{"formula": "pristine m-ZrO2(-111)", "case": "ordered monolayer of the phosphonic acid C8H19O3P (R-PO(OH)2 → RPO3H* + H*, R = octyl, H* on a surface anion), surface density 2.25 molecules per nm², 1 in each cell", "xc": "rev-vdW-DF2", "remark": "this kind of calculation missed its lab check; such changes were mostly too negative; protons moved, so the layer isn't quite the equation's product", "Φ_coated − Φ_uncoated (step in E_vac at zero band bending) [eV]": -1.10}
{"formula": "clean W(110)", "case": "ordered monolayer of the thiol C10H5F17S (R-SH → RS* + ½ H2, R = 1H,1H,2H,2H-perfluorodecyl), surface density 2.83 molecules per nm², 1 in each cell", "xc": "rev-vdW-DF2", "remark": "this kind of calculation missed its lab check; such changes were mostly too negative", "work function difference (coated minus uncoated) [eV]": -0.12}
{"formula": "bare Cu2O(111)", "case": "ordered monolayer of the thiol C11H22S (R-SH → RS* + H*, R = undec-10-enyl, H* on a surface anion), 3.23 molecules per nm², 1 per cell", "xc": "r2SCAN+rVV10 on rev-vdW-DF2 geometries", "remark": "this kind of calculation missed its lab check; such changes were mostly too negative; a non-stoichiometric surface may be more stable; includes a rearrangement of the surface", "Φ_coated − Φ_uncoated (step in E_vac at zero band bending) [eV]": -1.14}
{"formula": "pristine m-HfO2(001)", "case": "ordered monolayer of the thiol C10H5F17S (R-SH → RS* + H*, R = 1H,1H,2H,2H-perfluorodecyl, H* on a surface anion), surface density 1.9 molecules per nm², 1 in each cell", "xc": "BEEF-vdW on rev-vdW-DF2 geometries", "remark": "this kind of calculation missed its lab check; such changes were mostly too negative", "Φ_coated − Φ_uncoated (step in E_vac at zero band bending) [eV]": -0.24}
{"formula": "clean Ag(111)", "case": "ordered monolayer of the thiol C6H6S (R-SH → RS* + ½ H2, R = phenyl), surface density 3.47 molecules per nm², 1 in each cell", "xc": "BEEF-vdW on rev-vdW-DF2 geometries", "remark": "this kind of calculation missed its lab check; without the metal adatoms that real thiolates bind; such changes were mostly too negative", "work function difference (coated minus uncoated) [eV]": -0.17}
{"formula": "pristine anatase TiO2(101)", "case": "ordered monolayer of the phosphonic acid C11H25O4P (R-PO(OH)2 → RPO3H* + H*, R = 11-hydroxyundecyl, H* on a surface anion), surface density 5.17 molecules per nm², 2 in each cell", "xc": "rev-vdW-DF2", "remark": "this kind of calculation missed its lab check; such changes were mostly too negative; protons moved, so the layer isn't quite the equation's product", "Φ_coated − Φ_uncoated (step in E_vac at zero band bending) [eV]": -0.81}
{"formula": "bare Cu(100)", "case": "ordered monolayer of the thiol C12H23F3S (R-SH → RS* + ½ H2, R = 12,12,12-trifluorododecyl), 3.94 molecules per nm², 1 per cell", "xc": "r2SCAN+rVV10 on rev-vdW-DF2 geometries", "remark": "this kind of calculation missed its lab check; without the metal adatoms that real thiolates bind; such changes were mostly too negative", "work function difference (coated minus uncoated) [eV]": -0.40}
{"formula": "H-terminated Si(111) (one H per surface Si atom)", "case": "ordered monolayer of the alkene C12H7F17 (Si-H* + R-CH=CH2 → Si-CH2CH2R*, R = 1H,1H,2H,2H-perfluorodecyl), surface density 3.13 molecules per nm², 2 in each cell", "xc": "BEEF-vdW on rev-vdW-DF2 geometries", "remark": "this kind of calculation missed its lab check; such changes were mostly too negative", "Φ_coated − Φ_uncoated (step in E_vac at zero band bending) [eV]": 0.68}
{"formula": "bare Mo(110)", "case": "ordered monolayer of the alcohol C12H26O (R-OH → RO* + ½ H2, R = dodecyl), 4.09 molecules per nm², 2 per cell", "xc": "r2SCAN+rVV10 on rev-vdW-DF2 geometries", "remark": "this kind of calculation missed its lab check; such changes were mostly too negative", "work function difference (coated minus uncoated) [eV]": -2.06}
{"formula": "α-cristobalite SiO2(101) (4.9 single silanols/nm²)", "case": "ordered monolayer of the silanetriol C2H8O3Si (O-H* + R-Si(OH)3 → O-Si(OH)2R* + H2O, R = ethyl), surface density 4.9 molecules per nm², 2 in each cell", "xc": "r2SCAN+rVV10 on rev-vdW-DF2 geometries", "remark": "this kind of calculation missed its lab check; such changes were mostly too negative; the silanes aren't cross-linked", "Φ_coated − Φ_uncoated (step in E_vac at zero band bending) [eV]": -0.15}
{"formula": "hydroxyl-terminated α-Al2O3(0001) (bridging OH, 15.3 nm⁻²)", "case": "ordered monolayer of the aminosilane C15H35NSi (O-H* + R-SiMe2(NMe2) → O-SiMe2R* + HNMe2, R = undecyl), surface density 3.41 molecules per nm², 2 in each cell", "xc": "r2SCAN+rVV10 on rev-vdW-DF2 geometries", "remark": "this kind of calculation missed its lab check; such changes were mostly too negative", "Φ_coated − Φ_uncoated (step in E_vac at zero band bending) [eV]": 0.51}
{"formula": "bare TiN(100)", "case": "ordered monolayer of the carboxylic acid C7H6O2 (R-COOH → RCOO* + ½ H2, R = phenyl), 3.2 molecules per nm², 2 per cell", "xc": "r2SCAN+rVV10 on rev-vdW-DF2 geometries", "remark": "this kind of calculation missed its lab check; such changes were mostly too negative", "work function difference (coated minus uncoated) [eV]": -0.01}
{"formula": "clean Co(0001)", "case": "ordered monolayer of the carboxylic acid C3H6O2 (R-COOH → RCOO* + ½ H2, R = ethyl), surface density 5.44 molecules per nm², 2 in each cell", "xc": "BEEF-vdW on rev-vdW-DF2 geometries", "remark": "this kind of calculation missed its lab check; such changes were mostly too negative", "work function difference (coated minus uncoated) [eV]": -1.42}
{"formula": "bare rutile SnO2(110)", "case": "ordered monolayer of the thiol C4H10S (R-SH → RS* + H*, R = butyl, H* on a surface anion), 2.33 molecules per nm², 1 per cell", "xc": "rev-vdW-DF2", "remark": "this kind of calculation missed its lab check; sensitive to the slab's thickness; such changes were mostly too negative", "Φ_coated − Φ_uncoated (step in E_vac at zero band bending) [eV]": -1.33}
{"formula": "pristine m-WO3(001)", "case": "ordered monolayer of the thiol C11H24S (R-SH → RS* + H*, R = undecyl, H* on a surface anion), surface density 3.69 molecules per nm², 2 in each cell", "xc": "BEEF-vdW on rev-vdW-DF2 geometries", "remark": "this kind of calculation missed its lab check; such changes were mostly too negative; protons moved, so the layer isn't quite the equation's product", "Φ_coated − Φ_uncoated (step in E_vac at zero band bending) [eV]": -1.90}
{"formula": "clean Ru(0001)", "case": "ordered monolayer of the amine C6H7N (R-NH2 → RNH2*, R = phenyl), surface density 4.54 molecules per nm², 2 in each cell", "xc": "rev-vdW-DF2", "remark": "this kind of calculation missed its lab check; such changes were mostly too negative; not every molecule is bonded to the surface", "work function difference (coated minus uncoated) [eV]": -1.41}